1. O vacancy with added H and F near the interface of monoclinic HfO2(001) on amorphous SiO2, 0.2 Å into the monoclinic HfO2 from interface 1: hybrid DFT (HSE06) (remark: one site in one model; this method missed its lab check) transition level above valence band of monoclinic HfO2 (0/-2) 5.33 eV